Simulation summary

| Crystal | System | Method | Remark | ¹⁷O isotropic hyperfine coupling constant [MHz] | Smallest-magnitude principal component of the oxygen-17 hyperfine interaction [MHz] | Principal ¹⁷O HFCC (middle in magnitude) [MHz] | ¹⁷O hyperfine coupling Azz (largest-magnitude principal value) [MHz] |
|---|---|---|---|---|---|---|---|
| InGaZnO4 in a low-density amorphous state at 5.24 g/cm³ | O atom (neighbours Ga at 1.83 Å (which has 4 O), Ga at 1.87 Å (3 O), In at 2.34 Å (5 O); 2.72 Å from the defect) at an O vacancy (charge +1; the missing O was bonded to 2 Ga and 1 Zn; nearest metals Ga at 1.8 Å, Zn at 2.1 Å, Ga at 2.7 Å, Zn at 3.1 Å and Zn at 3.6 Å) | DFT (r2SCAN) | not checked against measurements; a learned potential made the glass; this form is never the stable one in HSE06 | -68.1 | -59.0 | -59.6 | -85.7 |
| amorphous InGaZnO_x (In/Ga/Zn molar ratio 1/3/2) | O atom (neighbours Ga at 1.79 Å (which has 4 O), Ga at 1.83 Å (3 O), Zn at 2.46 Å (5 O); 3.4 Å from the defect) at an O vacancy (charge +1; the missing O was bonded to 2 Ga and 1 Zn; nearest metals Ga at 1.8 Å, Ga at 1.9 Å, Zn at 2.7 Å, Ga at 3.5 Å and Zn at 3.6 Å) | HSE06 on r2SCAN geometries | not checked against measurements; a learned potential made the glass; this form is never the stable one in HSE06 | -17.6 | -5.5 | -5.9 | -41.5 |
| amorphous InGaZnO_x (In/Ga/Zn molar ratio 1/2/1) | O atom (neighbours Zn at 2.10 Å (which has 4 O), In at 2.13 Å (6 O), In at 2.17 Å (4 O), In at 2.18 Å (6 O); 3.39 Å from the defect) at an O vacancy (charge +1; the missing O was bonded to 1 In and 2 Zn; nearest metals Zn at 1.8 Å, In at 1.8 Å, Zn at 1.9 Å, Ga at 3.5 Å and Ga at 3.7 Å) | LAK on r2SCAN geometries | not checked against measurements; a learned potential made the glass; this form is never the stable one in HSE06 | -67.8 | -57.2 | -57.5 | -88.6 |
| amorphous InGaZnO_x (In/Ga/Zn molar ratio 1/4/1) | O atom (neighbours Ga at 1.90 Å (which has 4 O), Ga at 1.91 Å (4 O), In at 2.25 Å (4 O), Zn at 2.48 Å (5 O); 3.08 Å from the defect) at an O vacancy (charge +1; the missing O was bonded to 1 In and 1 Ga; nearest metals Ga at 1.9 Å, In at 1.9 Å, Ga at 2.7 Å, Zn at 3.0 Å and Ga at 3.6 Å) | LAK on r2SCAN geometries | not checked against measurements; a learned potential made the glass; this form is never the stable one in HSE06 | -65.8 | -53.1 | -53.4 | -90.9 |
| non-crystalline Ga-Zn oxide of metal composition Ga:Zn = 1:2 | O atom (neighbours Zn at 1.89 Å (which has 4 O), Zn at 1.98 Å (4 O), Ga at 2.01 Å (4 O), Zn at 2.12 Å (4 O); 2.99 Å from the defect) at an O vacancy (charge +1; the missing O was bonded to 1 Ga and 3 Zn; nearest metals Ga at 2.0 Å, Zn at 2.1 Å, Zn at 2.3 Å, Zn at 2.4 Å and Zn at 3.5 Å) | HSE06 on r2SCAN geometries | not checked against measurements; a learned potential made the glass; this form is never the stable one in HSE06 | -63.9 | -56.5 | -56.7 | -78.5 |
| amorphous InGaZnO_x (In/Ga/Zn molar ratio 2/3/1) | O atom (neighbours Ga at 1.85 Å (which has 4 O), Zn at 1.94 Å (4 O), Zn at 2.04 Å (4 O), In at 2.39 Å (4 O); 2.77 Å from the defect) at an O vacancy (charge +1; the missing O was bonded to 2 In, 1 Ga and 1 Zn; nearest metals Zn at 1.6 Å, In at 1.9 Å, In at 2.4 Å, Ga at 2.6 Å and Ga at 3.7 Å) | DFT (r2SCAN) | not checked against measurements; a learned potential made the glass; it may ionize in a larger cell; this form is never the stable one in HSE06 | -104 | -93.0 | -93.0 | -124 |
| non-crystalline Ga-Zn oxide of metal composition Ga:Zn = 2:1 | O atom (neighbours Ga at 1.87 Å (which has 3 O), Ga at 1.95 Å (5 O), Zn at 2.10 Å (4 O), Ga at 2.20 Å (5 O); 2.94 Å from the defect) at an O vacancy (charge +1; the missing O was bonded to 2 Ga and 2 Zn; nearest metals Ga at 1.8 Å, Ga at 2.0 Å, Zn at 2.5 Å, Zn at 2.5 Å and Zn at 2.8 Å) | LAK on r2SCAN geometries | not checked against measurements; a learned potential made the glass; this form is never the stable one in HSE06 | -55.7 | -45.9 | -46.2 | -75.1 |
| amorphous Ga-Zn oxide (Ga:Zn = 1:5) | O atom (neighbours Zn at 1.96 Å (which has 4 O), Zn at 1.97 Å (4 O), Zn at 2.03 Å (3 O), Zn at 2.07 Å (4 O); 5.45 Å from the defect) at an O vacancy holding one H (charge 0; as H on metal; the missing O was bonded to 1 Ga and 2 Zn; nearest metals Ga at 1.6 Å, Zn at 2.1 Å, Zn at 2.9 Å, Zn at 3.1 Å and Zn at 3.5 Å) | HSE06 on r2SCAN geometries | not checked against measurements; a learned potential made the glass; this form is never the stable one in HSE06 | -51.4 | -43.0 | -43.4 | -67.8 |
| Ga2O3 with an amorphous structure | O atom (neighbours Ga at 1.93 Å (which has 6 O), Ga at 1.95 Å (5 O), Ga at 1.96 Å (5 O), Ga at 2.04 Å (4 O); 4.39 Å from the defect) at an O vacancy holding one H (charge 0; as H on metal; the missing O was bonded to 3 Ga; nearest metals Ga at 1.8 Å, Ga at 2.0 Å, Ga at 2.6 Å, Ga at 2.7 Å and Ga at 3.0 Å) | HSE06 on r2SCAN geometries | not checked against measurements; a learned potential made the glass; it may ionize in a larger cell; this form is never the stable one in HSE06 | -74.2 | -67.1 | -67.2 | -88.4 |
| amorphous InGaZnO_x (In/Ga/Zn molar ratio 2/1/1) | O atom (neighbours Ga at 1.90 Å (which has 3 O), Zn at 2.02 Å (4 O), In at 2.21 Å (6 O), In at 2.22 Å (6 O); 2.51 Å from the defect) at an O vacancy (charge +1; the missing O was bonded to 1 In and 2 Ga; nearest metals Ga at 1.8 Å, In at 2.0 Å, Ga at 2.2 Å, Zn at 3.4 Å and In at 3.6 Å) | HSE06 on r2SCAN geometries | not checked against measurements; a learned potential made the glass; this form is never the stable one in HSE06 | -45.8 | -37.9 | -38.2 | -61.4 |
| non-crystalline In-Zn oxide of metal composition In:Zn = 1:1 | O atom (neighbours Zn at 1.98 Å (which has 4 O), In at 2.18 Å (6 O), In at 2.19 Å (5 O), Zn at 2.29 Å (4 O); 2.3 Å from the defect) at interstitial H (charge 0; as H on metal; nearest metals Zn at 1.7 Å, Zn at 1.8 Å, In at 3.0 Å, In at 3.1 Å and Zn at 3.2 Å) | DFT (r2SCAN) | a learned potential made the glass; the structure isn't a minimum in HSE06; this form is never the stable one in HSE06 | -29.4 | -6.9 | -6.9 | -74.5 |
| non-crystalline In-Zn oxide of metal composition In:Zn = 5:1 | O atom (neighbours In at 2.03 Å (which has 5 O), In at 2.08 Å (6 O), In at 2.13 Å (6 O); H at 2.20 Å; 2.2 Å from the defect) at interstitial H (charge 0; as H on metal; nearest metals In at 2.0 Å, In at 2.1 Å, Zn at 3.1 Å, In at 3.2 Å and In at 3.5 Å) | DFT (r2SCAN) | a learned potential made the glass; the structure isn't a minimum in HSE06; this form is never the stable one in HSE06 | -46.0 | -12.0 | -14.0 | -111 |